| Compound | Space group | Case | Theory | Remark | Binding energy (positive if they attract) (Ca_La(0) + Ca_La(0) → Ca_La–Ca_La(0)) [eV] |
|---|---|---|---|---|---|
| rhombohedral lanthanum aluminium oxide | R-3c | Ca_La-Ca_La | hybrid DFT (HSE06) | the host may rearrange around Ca_La–Ca_La(0) | 0.57 |